{"compound": "low-density amorphous InGaZnO4 (4.75 g/cm³)", "system": "O atom (neighbours Ga at 1.84 Å (which has 4 O), In at 2.10 Å (4 O), In at 2.15 Å (6 O); 2.65 Å from the defect) at an O vacancy (charge 0; the missing O was bonded to 1 In, 1 Ga and 2 Zn; nearest metals Zn at 2.1 Å, Ga at 2.2 Å, In at 2.3 Å, Zn at 2.4 Å and Zn at 3.0 Å)", "method": "LAK ΔSCF on r2SCAN geometries", "remark": "not checked against measurements; a learned potential made the glass", "core-level O 1s binding-energy shift (relative to its element's mean in the defect-free film) [eV]": 0.12}